First-principles data

AlN(0001), with three F for every four top Al atoms, surface Al atom (bonded to 3 N; 1.9 Å below the adsorbate-free surface's top heavy atom) beside intact adsorbed InMe3, coverage 1.00 per nm² by r2SCAN ΔSCF on r2SCAN+rVV10 geometries (remark: its lab check passed, but had no case like this; the slab has an unscreened polarization field; partly dissociated, with a bond stretched by over 18%; at best metastable, as a reacted form is lower; a bond of the surface opens) → core-hole screening contribution to the Al 2p3/2 BE shift relative to the substrate signal 0.03 eV
Ga2O3 with an amorphous structure, O atom (bonded to 3 Ga; 2.43 Å from the defect) at an O vacancy with one H 2.1 Å away (charge -1; as H on metal; the missing O was bonded to 3 Ga; the metals nearest to the vacant site are Ga at 1.4 Å, Ga at 1.6 Å, Ga at 2.2 Å, Ga at 3.2 Å and Ga at 3.6 Å) by HSE06 on r2SCAN geometries (remark: such values missed their lab check; a learned potential made the glass; metals trap two of the electrons) → nuclear quadrupole coupling constant C_Q of ¹⁷O 5.33 MHz
Ni at the Σ9 (114)[1-10] symmetric tilt grain boundary in fcc Cu, one solute atom per 1.08 nm² by PBEsol (remark: the same calculation in r2SCAN missed its lab check) → solute segregation energy to the lowest-energy site from a substitutional site in bulk Cu (negative if bound) 0.01 eV
amorphous InGaZnO4 with a surface OH density of 6.9 nm⁻², Ga atom (in C2H7GaNO; bonded to O and N, and to 2 O of the surface) of the adsorbed product of the step O-Ga(NMe2)2* + H2O → O-Ga(NMe2)(OH)* + HNMe2 (earlier: Ga(NMe2)3 monomer binds at O-H and loses NMe2 as HNMe2), coverage 0.86 per nm² by PBEsol ΔSCF on r2SCAN+rVV10 geometries (remark: its lab check passed, but had no case like this; one small patch, and a learned potential made the glass; the surface is metastable, as it has a lower form; its calibration, in a metal, may not carry over; the product may have lower forms) → Ga 2p3/2 core-level binding energy (CLBE, from the surface's pre-adsorption vacuum level, aligned to one measured peak) 1122.20 eV
IrO2 (space group P42/mnm), Li impurity, rich limits set by the pure elements or spontaneous vacancies, ignoring other compounds by r²SCAN (remark: this method missed its lab check; this route is in doubt) → activation energy for Ir-vacancy-mediated diffusion at equilibrium under Ir-rich conditions, referenced to the most stable site 8.48 eV, equilibrium E_a for Ir-vacancy-assisted diffusion from the ground-state site, O-rich 5.29 eV
amorphous oxide of Ga and Zn in the atomic ratio 1:1, O atom (bonded to 2 Ga and 2 Zn; 3.38 Å from the defect) at an O vacancy (charge 0; the missing O was bonded to 1 Ga and 2 Zn; nearest metals Ga at 1.5 Å, Zn at 1.8 Å, Zn at 2.1 Å, Ga at 2.8 Å and Ga at 3.3 Å) by r²SCAN (remark: not checked against measurements; a learned potential made the glass; with the core hole its sign may differ) → O 1s binding energy shift in the initial-state approximation, relative to the O mean in the pristine film 0.47 eV, initial-state oxygen 1s core-electron binding energy minus that of the same atom without the defect -0.08 eV
diamond (C), Se at a substitutional site, charge +1, 1 unpaired electron, no free-carrier scattering, 1e20 defects/cm³ by r2SCAN + T-matrix and Boltzmann transport (remark: this method missed its lab check on dopants that give free carriers; leaves out scattering by the defect's spin or reorientation) → lattice thermal conductivity κ_L at 200 K 583 W/m·K, lattice thermal conductivity κ_L at 400 K 352 W/m·K, lattice thermal conductivity κ_L at 600 K 333 W/m·K
a single Ti adatom on monolayer WS2 by rev-vdW-DF2 (remark: the same calculation in r2SCAN+rVV10 missed its lab check on metal adatoms; a closer site of lower spin may have been missed; the adatom is metastable, as it's lower once it enters or rearranges the surface) → E_ads (vs. isolated atom, negative = bound) -2.176 eV
the reaction Mo(C6H6)2* → Mo(cyclo[CCHCHCHCHCH])(C6H6)* + H* on Si-terminated tetragonal MoSi2(112) precovered with 4.8 CH3 per nm², 1.65 nm² cell by rev-vdW-DF2 (remark: the barrier may be too high, as the path starts above the reactants' lowest state; the barrier may be too low, as DFT didn't follow the whole path; DFT didn't follow the whole path) → d_TS(C-H), breaking bond 1.42 angstrom, rigid-slab imaginary frequency at the first-order saddle point, given as a positive number 507 cm⁻¹, total net Bader charge of the adsorbed species in the TS geometry 0.00 e, zero-point energy correction to the forward activation energy -0.12 eV
pristine monoclinic ZrO2(-111), C atom (bonded to 3 H and N; one of 6 alike) of intact adsorbed SiH(NMe2)3, coverage 0.75 per nm² by r2SCAN ΔSCF on r2SCAN+rVV10 geometries (remark: its lab check passed, but had no case like this) → C 1s core-level binding energy (CLBE, from the surface's pre-adsorption vacuum level, aligned to one measured peak) 290.56 eV
Ni2Al3 (space group P-3m1), Cu impurity, rich limits set by the pure elements or spontaneous vacancies, ignoring other compounds by r²SCAN (remark: this method missed its lab check) → activation energy for Ni-vacancy-mediated diffusion at equilibrium under Ni-rich conditions, referenced to the most stable site 5.34 eV, equilibrium E_a for Ni-vacancy-assisted diffusion from the ground-state site, Al-rich 3.32 eV
the gas-phase ion-pair formation e⁻ + Se(NMe2) → Se⁻ + NMe2⁺ (rearranged) + e⁻ by B2GP-PLYP-D3(BJ)//ωB97X-D3(BJ) (remark: not checked against measurements) → 0 K thermochemical threshold energy 6.29 eV
amorphous phase of In-Ga-Zn-O with 10:1:1 cation stoichiometry, O atom (bonded to 4 In; 2.94 Å from the defect) at interstitial H (charge -1; as a hydroxyl; nearest metals Ga at 2.7 Å, Zn at 2.7 Å, In at 2.8 Å, In at 3.0 Å and In at 3.2 Å) by LAK on r2SCAN geometries (remark: such values missed their lab check; a learned potential made the glass; it may ionize in a larger cell; metals trap two of the electrons, and in HSE06 such forms are almost never as stable as charge +1; includes a lasting rearrangement of the glass) → nuclear quadrupole coupling constant C_Q of ¹⁷O 1.67 MHz
SiH3N(CH3)2* on TaSi2(10-12) (Si-terminated) with 7.9 Br per nm² pre-adsorbed, 1.53 nm² cell by r2SCAN+rVV10//rev-vdW-DF2 (remark: the same calculation in rev-vdW-DF2 missed its lab check on clean surfaces; the surface itself rearranges; an adsorbed state may be short-lived; it may split as it lands; the layer has a lower arrangement that the search missed; may include a further rebuilding of the surface) → ΔE_ads (negative for stable adsorption) -0.41 eV
gas-phase dissociation GaCl(NMe2)2⁺ → GaCl(NMe2) + NMe2⁺ (rearranged) by ωB97M-V//ωB97X-D3(BJ) (remark: not checked against measurements) → dissociation energy at 0 K 1.04 eV
Ge (space group Fd-3m), Bi on Ge's site at the perfect screw dislocation, Burgers vector 1/2⟨110⟩, line along ⟨110⟩, core structure: glide set, reconstructed with a double period, one defect per 16.1 Å of line by r²SCAN (remark: not checked against measurements) → ε(+1/0) − E_VBM,bulk at the core 0.11 eV